Simulation summary

| Crystal | Symmetry | Case | expt. | Functional | Calculated energy band gap [eV] |
|---|---|---|---|---|---|
| Sc<sub>3</sub>RuAl<sub>3</sub>Sn<sub>2</sub> | #189 | - | - | DFT-HSE06 | 0.00 |
| MgMoN2 | P63/mmc | -4.5% biaxial strain in the (10-10) plane | - | AK13 | 0.78 |
| HfTa<sub>3</sub>Nb<sub>2</sub>Au<sub>2</sub> | #107 | - | - | DFT-PBEsol | 0.00 |
| In<sub>3</sub>Al<sub>4</sub>P<sub>7</sub> | #160 | +3.6% uniaxial strain along [1-100], other dimensions held | - | DFT-r2SCAN | 1.60 |
| In4Al2AsSb5 | P3m1 | -1% biaxial strain in the (0001) plane | - | DFT-HSE06 | 0.31 |
| ZrO2 | P42/nmc | at 10 GPa | ZrO2 (tetragonal, P42/nmc) at ambient pressure: band gap = 5.8 eV | DFT-r2SCAN | 4.59 |
| TiAuIn | #216 | - | - | DFT-HSE06 | 0.72 |
| Cd<sub>3</sub>ZnS<sub>3</sub>Te | #156 | +1.5% biaxial strain in the (0001) plane | - | DFT-HSE06 | 0.72 |
| Ta<sub>9</sub>SnPb<sub>2</sub> | #12 | - | - | DFT-HSE06 | 0.00 |
| Li<sub>2</sub>TeIBr<sub>5</sub> | #8 | - | - | r2SCAN+D4 | 2.37 |
| zincblende MgSe | - | -1.2% biaxial strain in the (111) plane | unstrained MgSe (zinc blende, F-43m): band gap = 4.05 eV (300 K) | DFT-HSE06 | 3.66 |
| CsMgSbBr<sub>6</sub> | #149 | at 6 GPa | - | DFT (LDA) | 2.31 |
| Mg3Pt2Cu | Cmmm | - | - | vdW-DF-cx | 0.00 |
| L12 MnNi3 | Pm-3m | -0.8% biaxial strain in the (001) plane | unstrained MnNi3 (ordered fcc, Pm-3m): band gap = 0 eV (metallic, no gap) | HSE12s | 0.00 |
| defect chalcopyrite HgGa<sub>2</sub>S<sub>4</sub> | #82 | - | band gap = 2.84 eV (defect chalcopyrite, 298 K) | B1WC | 2.59 |
| La6WO12 | R-3 | - | - | DFT-HSE06 | 4.72 |